r²SCAN run on Ca4TiN4 (calcium titanium nitride) (P-1), (1-12) face finished: surface energy γ = 1.21 J m-2